## ZrTi3S8 (space group No. 166), pressure: 3 GPa
DFT (LDA) results
computed bandgap: 0.00 eV

## SrAs2Se4 (space group No. 1)
DFT-r2SCAN results
computed bandgap: 1.18 eV

## Ag2MgSiS3Se (space group No. 8)
DFT-HSE06 results
computed bandgap: 2.32 eV

## FeZnAl (space group No. 42)
DFT-PBEsol results
computed bandgap: 0.00 eV

## BaMgOPo (space group P63mc), +1% biaxial strain in the (0001) plane
HISS+SOC results
computed bandgap: 2.11 eV

## BeHg2MgTe4 (space group No. 82)
DD-RSH-CAM+SOC results
computed bandgap: 1.50 eV

## TiTaWAg (space group No. 99)
DFT-HSE06 results
computed bandgap: 0.00 eV

## Al4NSb3 (space group No. 121)
DFT-HSE06 results
computed bandgap: 0.57 eV